First-principles data

r2SCAN on HSE06 geometries run on diamond cubic Si (Fd-3m), Ge on Si's site next to Zn on Si's site, charge +1, spin 3/2, about C3v symmetry, nucleus: Si with 4 Si at 2.36 Å, 5.92 Å from the atom with the most spin, mean of 3 alike (remark: the ground state is unsure; probably depends on the cell's size; sensitive to the k-mesh; the isotropic part lacks core polarization) finished: ²⁹Si isotropic hf coupling (A_xx + A_yy + A_zz)/3 = -4.05 MHz, anisotropic ²⁹Si hyperfine constant b (A∥ = a + 2b) = -1.48 MHz